1. ZnAu$_{2}$PdY$_{4}$ [R$\bar{3}$m], lattice fixed to that of Y$_{4}$PdCu$_{2}$Zn: HISS+SOC N(E) within ~0.2 eV of E$_{F}$ 0.408 states/eV per atom
2. SrBa$_{2}$Na$_{3}$AsSb$_{2}$ [Amm2]: PBE0 calculated energy band gap 2.1 eV
3. Cd$_{3}$Pt$_{4}$Mn [Pmmm]: HSE06 atomic volume 17 Å³ per atom
4. NbBi$_{2}$CsSe$_{6}$ [C2/m]: PBEsol ⟨d$_{NN}$⟩ (Cs site, 7-fold coordination) 3.735 Å
5. Ta9Ir [C2/m]: PBEsol calculated energy band gap 0.0 eV
6. Fe2B [I4/mcm], at 1.5 GPa: PBEsol+DMFT largest screened d-shell local moment in the paramagnetic phase 0.847 μB, largest instantaneous d-shell magnetic moment 1.920 μB, quasiparticle mass enhancement 2.088
7. Bi3Se3O2 [I4/mmm], at 2 GPa: GAM calculated lowest direct bandgap 0.429 eV
8. orthorhombic TaLaO$_{4}$, uniaxial strain ε = +1.5% along [100]: r²SCAN (remark: doubtful) hole effective mass (harmonic mean over directions) 2.522 m0